Computed values

transition-state theory on r2SCAN+rVV10 gives the reaction Mo(PhEt)2 → C16H19Mo* + H* (by C-H scission; Mo(PhEt)2 = bis(ethylbenzene)molybdenum) at a full inhibitor layer of acetic acid (bound by AcOH → C2H3O2* + ½ H2; 7.4 per nm²) on bare W(110) (1.48 nm² cell, gas at 10 Pa) (remark: not checked against measurements; a structure isn't fully relaxed; from a constrained structure, not a true saddle; the final products' energy is unknown; the inhibitors move aside, over an unknown barrier; with estimated vibrations) a log10 of the net rate per site in s⁻¹ at 150 °C, ignoring competing reactions of -51.3, a log10 of the net rate per site in s⁻¹ at 250 °C, ignoring competing reactions of -42.1 and a log10 of the net rate per site in s⁻¹ at 350 °C, ignoring competing reactions of -35.8. LAK on r2SCAN geometries gives SiGe (F-43m) at a substitutional P doping level of 7.3×10²⁰ cm⁻³ (Si-site dopant fraction x = 3.12%) (ordered alloy phase, periodic dopants in the neutral charge state, undoped r2SCAN lattice vectors, spin-orbit effects omitted) (remark: the same calculation in HSE06 missed its lab check) a calculated band gap change of the undoped host at the same electron concentration in a jellium background of -0.003 eV, a conductivity effective mass of the undoped host with an equal electron concentration in jellium of 0.376 mₑ and a bare plasma energy of the jellium-doped host at the same electron density of 1.64 eV. HSE06 on r2SCAN+rVV10 geometries gives tetragonal (P42/nmc) ZrO2 with Er on 6.25% of the cation sites and compensating vacancies on 1.56% of the O sites (clamped to the polar phase's (001) plane at -2% biaxial strain, in its own lowest orientation, one quasi-random Zr30Er2O63 cell) (remark: not checked against measurements; 4f levels left out) a calculated band gap (counting any defect levels) of 5.58 eV. ωB97M-V//r2SCAN+rVV10 gives the reaction B2H6 → B2H5* + H* (opening one of the surface's Si-Si bonds) on (110)-oriented silicon terminated with one hydrogen per topmost surface atom (lateral cell area: 1.25 nm²) (remark: not checked against measurements) an adsorbed-product state energy with respect to the isolated reactants of 0.48 eV. RPBE//rev-vdW-DF2 predicts that HCl adsorbed on Ir(111) precovered with 7.8 Cl per nm² (1.03 nm² cell) (remark: the same calculation in rev-vdW-DF2 missed its lab check on clean surfaces; the search may have missed a lower arrangement of the layer; it binds differently on the clean surface) has a weakening of adsorption relative to the clean surface (positive if weaker) of -0.15 eV. r2SCAN+rVV10 gives the band of the antisymmetric N-H stretch of hydrogen-bonded NH2 bonded to Si (one mode per cell) at the reacting site after the step N-H* + Hf(NEtMe)4 → N-Hf(NEtMe)3* + HNEtMe on SiO2(101) (α-cristobalite, 4.9 NH2/nm²) (lateral cell size 1.6 nm²) (remark: not checked against measurements; one of several forms of this termination; the product may have lower forms) an IR intensity per cell with the field normal to the surface of 33 km/mol. LAK on r2SCAN geometries predicts that an In atom (neighbours O at 2.13, 2.19, 2.20 and 2.37 Å; nearest metal Ga at 3.13 Å; 2.01 Å from the defect) with the most spin in its sphere at an O vacancy (charge +1; the missing O was bonded to 2 In and 1 Ga; nearest metals In at 2.0 Å, Ga at 3.1 Å, In at 3.1 Å, Ga at 3.2 Å and Ga at 3.2 Å) in In-Ga-O in the amorphous phase (In:Ga at. ratio 1:1) (remark: a learned potential made the glass; this form is never the stable one in HSE06) has a spin-up minus spin-down s-electron count in the atomic PAW sphere of 0.252 electrons, a spin-up minus spin-down p occupancy of the atom's PAW sphere of 0.099 electrons and a l = 2 spin population in the atom's PAW augmentation sphere of -0.008 electrons. binary-encounter-Bethe (BEB) theory on Hartree-Fock orbitals with an ωB97M-V threshold gives gaseous AsH(NMe2) (name: (dimethylamido)hydridoarsenic) (remark: not checked against measurements) an electron-impact ionization rate constant (Maxwellian EEDF, Te = 2 eV) of 7.7e-16 m³/s, an electron-impact ionization rate constant (Maxwellian EEDF, Te = 3 eV) of 4.2e-15 m³/s, an electron-impact ionization rate constant (Maxwellian EEDF, Te = 5 eV) of 2.1e-14 m³/s and an electron-impact ionization rate constant (Maxwellian EEDF, Te = 10 eV) of 9.3e-14 m³/s.